{"compound": "an O vacancy near the interface of amorphous SiO2 on amorphous InGaZnO4 (model 2)", "system": "0.5 Å into the amorphous InGaZnO4 from interface 2", "method": "TASK", "remark": "one site in one model; the glass itself may hold the carrier; the defect moves or rebonds away from this site; a lower structure may be missing; the same calculation in HSE06 missed its lab check", "+2/0 CTL referenced to the VBM of amorphous InGaZnO₄ [eV]": 2.37}